Computed values

- CuPt-ordered GaAlAs2 (R3m), Si on Al's site: HSE06 (+1/0) donor level above the valence band 1.70 eV, (+1/0) donor level below the conduction band 0.01 eV
- monoclinic O6PbTi2 (C2/m, No. 12), (10-1) facet, O termination above O and Ti: r2SCAN calculated energy gap at the surface 0.87 eV